First-principles data

* Cd25Fe2S27 in Imm2, close pair: r2SCAN+rVV10 (remark: doubtful: the moment doesn't fit the electron count, so bands are partly filled on this k-mesh) net magnetic moment of the simulation cell (spin only) 8.701 μ_B, maximum site-projected spin moment 3.691 μ_B
* antifluorite dimagnesium carbide, point defect Se_C, 1 in 16: mBEEF (remark: doubtful: the moment doesn't fit the electron count, so bands are partly filled on this k-mesh) net magnetic moment of the simulation cell (spin only) 0.889 μ_B, maximum site-projected spin moment 0.011 μ_B
* Pb2HgS2I2 in C2/m, neutral Pb vacancy, 35-atom cell: rVV10 (remark: doubtful) net magnetic moment of the simulation cell (spin only) 0.426 μ_B, maximum site-projected spin moment 0.212 μ_B
* tetragonal strontium hafnate, point defect Ag_Hf, 1 in 6: PBEsol (remark: doubtful) net magnetic moment of the simulation cell (spin only) 0.348 μ_B, maximum site-projected spin moment 0.114 μ_B
* β-yttrium disilicate, point defect Ba_Y, 1 in 6: r2SCAN net magnetic moment of the simulation cell (spin only) 1 μ_B, maximum site-projected spin moment 0.210 μ_B
* pyrite-type SiN₂, point defect Cr_Si, 1 in 16: r2SCAN+rVV10 net magnetic moment of the simulation cell (spin only) 2 μ_B, maximum site-projected spin moment 1.925 μ_B
* Ca₂TiO₄ in #70, point defect V_Ti×, 28-atom cell: PBEsol (remark: doubtful: the run may have ended in a false, metastable or unconverged electronic or spin state) net magnetic moment of the simulation cell (spin only) 4 μ_B, maximum site-projected spin moment 0.935 μ_B
* Ba2UCu2Se5 in C2/m, I substituting for Se (site 3 of 3), 1 in 15: PBEsol net magnetic moment of the simulation cell (spin only) 7 μ_B, maximum site-projected spin moment 2.078 μ_B
* Sc₂CdSe₄ in #141, point defect Ti_Sc, 1 in 8: MS0 (remark: doubtful) net magnetic moment of the simulation cell (spin only) 1 μ_B
* KH2CoPO5 in Pmn21, As substituting for P, 1 in 4: r2SCAN+rVV10 net magnetic moment of the simulation cell (spin only) 12 μ_B, maximum site-projected spin moment 2.649 μ_B
* Zn₈S₄Se₃Te in #156, point defect P_S (site 3 of 4), 1 in 12: r2SCAN (remark: doubtful) net magnetic moment of the simulation cell (spin only) 0.500 μ_B, maximum site-projected spin moment 0.080 μ_B
* Ga₅Al₃P₈ in #8, point defect V_P× (site 5 of 8), 32-atom cell: r2SCAN (remark: doubtful) net magnetic moment of the simulation cell (spin only) 0.111 μ_B, maximum site-projected spin moment 0.022 μ_B
* Mg₂CdTe₃ in #9, point defect Bi_Te (site 1 of 3), 1 in 18: mBEEF net magnetic moment of the simulation cell (spin only) 0.999 μ_B, maximum site-projected spin moment 0.306 μ_B
* Ir₂RhCoAl₄ in #166, point defect Ge_Al (next to 6 Al, 3 Co, 4 Ir and 1 Rh), 1 in 16: r2SCAN (remark: doubtful) net magnetic moment of the simulation cell (spin only) 4.029 μ_B
* CdSe (cadmium selenide) in #225, point defect Cr_Cd, 1 in 27: r2SCAN0 net magnetic moment of the simulation cell (spin only) 3.999 μ_B, maximum site-projected spin moment 3.362 μ_B
* Zn4SSeTe2 in I-4, Sb substituting for Se, 1 in 4: PBEsol (remark: doubtful) net magnetic moment of the simulation cell (spin only) 0.335 μ_B, maximum site-projected spin moment 0.073 μ_B
* Cd2Zn2Se3Te in Pm, neutral Te-on-Cd antisite (site 3 of 4), 32-atom cell: PBEsol (remark: doubtful) net magnetic moment of the simulation cell (spin only) 0.239 μ_B, maximum site-projected spin moment 0.073 μ_B
* HgZn₅S₆ in #156, point defect Cl_S (site 5 of 6), 1 in 24: r2SCAN (remark: doubtful: the moment doesn't fit the electron count, so bands are partly filled on this k-mesh) net magnetic moment of the simulation cell (spin only) 0.555 μ_B, maximum site-projected spin moment 0.028 μ_B
* Fe₆PdNi₅ in #65, point defect Oᵢ×, 36-atom cell: GAM (remark: doubtful) net magnetic moment of the simulation cell (spin only) 63.21 μ_B
* K₂HTiF₇ in #11, point defect S_F (site 2 of 5), 1 in 28: LDA net magnetic moment of the simulation cell (spin only) 1 μ_B, maximum site-projected spin moment 0.973 μ_B
* Fr2NaAsBr6 in Fm-3m, Ti substituting for As, 1 in 4: PBEsol net magnetic moment of the simulation cell (spin only) 1 μ_B, maximum site-projected spin moment 0.891 μ_B
* W₃MoS₆Te₂ in #156, point defect V_S× (site 4 of 6), 36-atom cell: PBEsol net magnetic moment of the simulation cell (spin only) 0.000 μ_B, maximum site-projected spin moment 0.000 μ_B
* Sn2Pt2S5Se3 in Pm, P substituting for S (site 2 of 5), 1 in 10: rVV10 net magnetic moment of the simulation cell (spin only) 0.921 μ_B, maximum site-projected spin moment 0.229 μ_B
* RbKAlF₅ in #47, point defect V_K×, 32-atom cell: PBEsol net magnetic moment of the simulation cell (spin only) 1 μ_B, maximum site-projected spin moment 0.062 μ_B
* CoPd in #156: PBEsol (remark: doubtful) net magnetic moment of the simulation cell (spin only) 26.11 μ_B
* Zn₃Ga₂Ge₃N₈ in #81, point defect C_N (next to 1 Ga, 2 Ge and 1 Zn), 1 in 16: r2SCAN net magnetic moment of the simulation cell (spin only) 1 μ_B, maximum site-projected spin moment 0.327 μ_B
* hexagonal gallium(III) sulfide, point defect Bi_S (site 3 of 3), 1 in 18: r2SCAN net magnetic moment of the simulation cell (spin only) 1 μ_B, maximum site-projected spin moment 0.309 μ_B
* InAl2N3 in R3, neutral Al vacancy (site 2 of 2), 24-atom cell: PBEsol net magnetic moment of the simulation cell (spin only) 3 μ_B, maximum site-projected spin moment 0.572 μ_B
* As₂Se₃ (arsenic triselenide) in #12, point defect Nb_As (3-fold site), 1 in 12: r2SCAN (remark: doubtful) net magnetic moment of the simulation cell (spin only) 0.500 μ_B, maximum site-projected spin moment 0.478 μ_B
* SrRhO₆I in #149, point defect Fᵢ×, 27-atom cell: mBEEF net magnetic moment of the simulation cell (spin only) 1 μ_B, maximum site-projected spin moment 0.215 μ_B
* cubic perovskite BaFeO₃, point defect Mn_Fe, 1 in 7: HSE06 net magnetic moment of the simulation cell (spin only) 27 μ_B
* Al₂O₃ (alumina) in #194, point defect V_Al× (6-fold site), 40-atom cell: LDA net magnetic moment of the simulation cell (spin only) 2.997 μ_B, maximum site-projected spin moment 0.369 μ_B